When the CH₃NCH(O)O/Cu(111) adsorption system is calculated with rev-vdW-DF2 (remark: some starts fell apart, so it may be short-lived), the d_min(N–Cu), adsorbate N to surface Cu is 2.06 angstrom, the d_min(C–Cu), adsorbate C to surface Cu is 2.31 angstrom, the d_min(O–Cu), adsorbate O to surface Cu is 2.05 angstrom, the maximum C–H bond distance in the adsorbate is 1.11 angstrom, the maximum C–N bond distance in the adsorbate is 1.49 angstrom and the maximum C–O bond distance in the adsorbate is 1.44 angstrom.